orthorhombic Ta2WNb3 [No. 38] by PBEsol (remark: without LO-TO splitting) → highest-frequency Γ mode without LO–TO splitting 225 cm⁻¹
Be5STe4 [R3m], +2% biaxial strain in the (10-10) plane by SevenNet-l3i5 (machine-learned potential) (remark: without LO-TO splitting) → highest-frequency Γ mode without LO–TO splitting 507 cm⁻¹
orthorhombic CaNiPd [No. 74] by PET-OMat-S (machine-learned potential) (remark: without LO-TO splitting) → highest-frequency Γ mode without LO–TO splitting 235 cm⁻¹
monoclinic CsBeBrCl2 [No. 9], -1.2% uniaxial strain along [100] by PBEsol (remark: without LO-TO splitting) → highest-frequency Γ mode without LO–TO splitting 602 cm⁻¹
trigonal Pt7Ni2 [No. 162], at 2.5 GPa by MEAM (force field) (remark: without LO-TO splitting) → highest-frequency Γ mode without LO–TO splitting 206 cm⁻¹
MgSn2Zn4O7 [R3m] by MACE-MPA-0 (machine-learned potential) (remark: without LO-TO splitting) → highest-frequency Γ mode without LO–TO splitting 552 cm⁻¹
orthorhombic SnGeO4 [No. 47], +1.5% uniaxial strain along [100] by HSE06 (remark: without LO-TO splitting) → highest-frequency Γ mode without LO–TO splitting 872 cm⁻¹
orthorhombic NbTaW [No. 74] by MACE-MPA-0 (machine-learned potential) (remark: without LO-TO splitting) → highest-frequency Γ mode without LO–TO splitting 182 cm⁻¹
monoclinic Ag2AuGaF6 [No. 12] by PBEsol (remark: without LO-TO splitting) → highest-frequency Γ mode without LO–TO splitting 541 cm⁻¹
trigonal Te4As3PI4 [No. 156] by rVV10 (remark: without LO-TO splitting) → highest-frequency Γ mode without LO–TO splitting 239 cm⁻¹
tetragonal Y3Zn2Al [No. 123] by GAM (remark: without LO-TO splitting) → highest-frequency Γ mode without LO–TO splitting 274 cm⁻¹
orthorhombic Rb3AgI2 [No. 71] by HSE03 (remark: without LO-TO splitting) → highest-frequency Γ mode without LO–TO splitting 70 cm⁻¹
orthorhombic CoTeI [No. 59], +2.4% uniaxial strain along [100] by LDA (remark: without LO-TO splitting) → highest-frequency Γ mode without LO–TO splitting 249 cm⁻¹
hexagonal NaBC [No. 194], +1.5% biaxial strain in the (0001) plane by LDA (remark: without LO-TO splitting) → highest-frequency Γ mode without LO–TO splitting 1025 cm⁻¹
rhombohedral B7P2As3Sb2 [No. 160], +1.2% biaxial strain in the (11-20) plane by PET-MAD-S 1.6 (machine-learned potential) (remark: without LO-TO splitting) → highest-frequency Γ mode without LO–TO splitting 779 cm⁻¹
tetragonal LaBiO4 [No. 88], on the lattice of LaSbO4 by r2SCAN (remark: without LO-TO splitting) → highest-frequency Γ mode without LO–TO splitting 652 cm⁻¹
MgCd3Se2Te2 [Cmm2] by PBEsol (remark: without LO-TO splitting) → highest-frequency Γ mode without LO–TO splitting 269 cm⁻¹
trigonal HfVPtS6 [No. 156], on the lattice of HfNbPtS6 by r²SCAN+rVV10 (remark: without LO-TO splitting) → highest-frequency Γ mode without LO–TO splitting 346 cm⁻¹
tetragonal Cs2PdH4 [No. 136] by r2SCAN (remark: without LO-TO splitting) → highest-frequency Γ mode without LO–TO splitting 1867 cm⁻¹
cubic Rb2VMnF6 [No. 225] by PBEsol+U (remark: without LO-TO splitting) → highest-frequency Γ mode without LO–TO splitting 497 cm⁻¹
orthorhombic tungsten(VI) oxide [No. 60], +1% uniaxial strain along [100], other dimensions held by PBEsol (remark: without LO-TO splitting) → highest-frequency Γ mode without LO–TO splitting 1062 cm⁻¹
tetragonal Ti5MoSi2 [No. 115] by PET-MAD-S 1.6 (machine-learned potential) (remark: without LO-TO splitting) → highest-frequency Γ mode without LO–TO splitting 317 cm⁻¹
tetragonal Sr2GaNbO6 [No. 87] by PET-OMAD-S (machine-learned potential) (remark: without LO-TO splitting) → highest-frequency Γ mode without LO–TO splitting 809 cm⁻¹
monoclinic SnGe4S2Te3 [No. 8] by r2SCAN (remark: without LO-TO splitting) → highest-frequency Γ mode without LO–TO splitting 268 cm⁻¹